Computed values

Within r²SCAN+rVV10, Sc-terminated ScB$_2$ (0001) (aluminium diboride type) covered by Sc (0001) is found to have a wetting angle of 37 deg.
MoN (0001) (δ-MoN type) covered by Au (111) was studied in r²SCAN+rVV10 (remark: the work of adhesion missed its lab check), where its wetting angle equals 0 deg.